Within DFT-r2SCAN, CsBaI3 (Pnma) (-1.5% uniaxial strain along [001]) is found to have a mean atomic volume of 50.5 Å³ per atom. Within DFT-PBE, orthorhombic Cr2CoB2 (Pnma) is found to have a cell parameter a of 5.281 Å, a unit-cell edge length b of 3.117 Å and a c-axis lattice parameter of 11.14 Å. Within DFT (LDA), monoclinic GeSi11 (Cm) (remark: doubtful) is found to have an electron effective mass m* of 0.26 m₀. Within PET-OMat-S (machine-learned potential), TaNbRu2 (P4mm) (+3% biaxial strain in the (110) plane) is found to have a mean atomic volume of 16.5 Å³ per atom. orthorhombic SiGe (Pmma) was studied in DFT-PBE, where its formation energy equals 0.02 eV atom⁻¹. YTe (P-6m2) (+2.25% biaxial strain in the (0001) plane, other dimensions held) was studied in SCAN, where its computed band gap equals 0.00 eV. Experiment gives unstrained YTe (Fm-3m) a band gap of 0 eV (a metal, no gap). Within DFT-PBE, tetragonal Ni9Sn2Sb (I4/mmm) (+3% strain along the [100] axis, no transverse cell relaxation) is found to have a strain energy per atom of 7.624 meV per atom and a stress along the uniaxial loading direction (positive for tension) of 6.219 GPa. monoclinic PtRuGeSi (P2_1) (lattice parameters set to PtNiGeSi values) was studied in DFT-r2SCAN, where its density of electronic states g(E) within roughly 0.2 eV on either side of the Fermi level equals 0.286 states/eV per atom. Within MACE-MPA-0 (machine-learned potential), trigonal Ga2AlAs3 (P3m1) (under uniaxial strain of -1% in the [11-20] direction) is found to have a mean atomic volume of 23.4 Å³ per atom. Within DFT-r2SCAN, cubic Ba2HfZrO6 (Fm-3m) (at 3 GPa) (remark: doubtful) is found to have a directional harmonic mean hole mass ⟨1/mh*⟩⁻¹ of 1.246 m₀. Within PBE+D3, rhombohedral Ba3CaMg2B3O9F3 (R3) is found to have a computed min. direct gap of 4.096 eV. InI (Pm-3m) was studied in DFT-PBE, where its directional harmonic mean hole mass ⟨1/mh*⟩⁻¹ equals 0.264 m₀, its G_VRH equals 6.13 GPa, its Hill-averaged Young's modulus equals 16.47 GPa, its elastic tensor component C11 equals 30.83 GPa and its elastic tensor component C12 equals 11.08 GPa. Within SevenNet-l3i5 (machine-learned potential), cubic ScTaFe2 (Fm-3m) is found to have a mean atomic volume of 14.6 Å³ per atom. PbSnGe2 (P-4m2) was studied in DFT-PBE, where its density of electronic states g(E) within roughly 0.2 eV on either side of the Fermi level equals 0.120 states/eV per atom. trigonal Mg3Sb2 ((0001) biaxial strain, ε = -0.75%) was studied in MACE-MPA-0+D3(BJ) (machine-learned potential), where its softest optical mode frequency at q = 0 (negative if unstable) equals 71.27 cm^-1. ferroelectric LiNbO3 (R3c) (-3% uniaxial strain along [1-100]) was studied in DFT-r2SCAN, where its cell parameter a equals 5.031 Å, its c-axis lattice parameter equals 13.99 Å, its theoretical density equals 4.717 g/cm^3, its mean nearest-neighbour distance equals 1.899 Å, its distance from oxygen to the closest atom in its first coordination shell equals 1.863 Å and its largest O–ligand distance in the first coordination shell equals 2.274 Å. Experimentally, unstrained LiNbO3 (R3c) has a = 5.148, c = 13.863 Å (single crystal, congruent composition). Experimentally, unstrained LiNbO3 (ilmenite, R3c) has a density of 4.628 g/cm³ (single crystal).